Calculations on tetragonal BaOs2As2 [I4/mmm, No. 139] with r²SCAN yield a bulk modulus of 91 GPa. With GGA-PBEsol, we obtain for a (10-12)-oriented hexagonal Ni2Sn surface [P63/mmc, No. 194] (spin-unpolarized) a work function of 4.4 eV. With r²SCAN, we obtain for monoclinic SrScGaGeO6 [P21/c, No. 14] a bulk modulus of 116 GPa. With HSE06+D3, we obtain for Ba2AsCl [R-3m] a net magnetic moment of 0.0 μB/atom. Calculations on Cs9Ag3As2I6 [R-3m] with r²SCAN+rVV10 yield a net magnetic moment of 0.0 μB/atom. Calculations on a (10-15)-oriented trigonal K2La5In2Te6 surface [P-3m1, No. 164] with r²SCAN+rVV10 yield a surface energy of 0.6 J/m2. Calculations on hexagonal Mn2InN [P63/mmc, No. 194] with GGA-PBEsol yield a formation energy of -0.2 eV/atom. With r²SCAN+rVV10, we obtain for a (112)-oriented orthorhombic NdScNi surface [Pnma, No. 62] (spin-unpolarized) a work function of 3.3 eV. With r²SCAN, we obtain for a (312)-oriented tetragonal RhSn2 surface [I4/mcm, No. 140] a surface energy of 0.9 J/m2. With r²SCAN, we obtain for hexagonal CoPt2 [P63mc, No. 186] a mean surface energy of the equilibrium shape of 1.48 J/m², a share of the equilibrium shape on its main form of face of 46 %, a flatness of the equilibrium shape of 1.81, an elongation of the equilibrium shape of 1, a sphericity of the equilibrium shape of 0.84 and a formation energy of a 5 nm particle of 0.082 eV per atom. With r²SCAN+rVV10, we obtain for orthorhombic MgInO(PO4) [Pnma, No. 62] a bulk modulus of 103 GPa. Calculations on monoclinic CrV3MoO12 [C2, No. 5] with r²SCAN+U (remark: the magnetic order is undecided) yield a net magnetic moment of 0.2 μB/atom. With r²SCAN+rVV10, we obtain for a (131)-oriented orthorhombic LaWB4 surface [Cmmm, No. 65] a work function of 3.6 eV. Calculations on tetragonal TaNi5Be2 [P4/mmm, No. 123] with r²SCAN yield a volume of 10 Å³/atom. With r²SCAN+U, we obtain for tetragonal calcium ferrate(VI) (CaFeO4) [I41/a, No. 88] a density of 3.61 g/cm³ and an energy above competing phases of 243 meV/atom. With r²SCAN, we obtain for a (001)-oriented orthorhombic MgSb2S4 surface [Pnma, No. 62] (another termination) a surface energy of 0.3 J/m2. With r²SCAN, we obtain for monoclinic Li4ScHf2N5 [P21/c, No. 14] a net magnetic moment of 0.0 μB/atom. With r²SCAN, we obtain for monoclinic Cs3Ti8O16 [C2/m, No. 12] a formation energy of -3.1 eV/atom. Calculations on Sc2TeSe2 [Fdd2] with a fit to the RPA's screening (on r²SCAN's bands) yield an inverse range of the screening of 1.23 Å⁻¹. With r²SCAN, we obtain for orthorhombic AcNi2As2 [Imm2, No. 44] a formation energy of -0.9 eV/atom. With r²SCAN, we obtain for monoclinic LuCuSe2 [P2/m, No. 10] a binding energy of a hydrogen-like donor of 25.2 meV, an orbital radius of a hydrogen-like donor of 18.5 Å and a static permittivity that screens a point charge of 15.4. With r²SCAN+U, we obtain for orthorhombic Co2Ge3SbO12 [Cmm2, No. 35] a density of 6.28 g/cm³ and an energy above competing phases of 49 meV/atom. Calculations on tetragonal MnCoPtAl [P4/nmm, No. 129] with r²SCAN yield a shear modulus of 86 GPa and a Young's modulus of 224 GPa. Calculations on the (001) surface of NaYSiO4 [Pnma] with r²SCAN yield an ionization energy of 5.7 eV.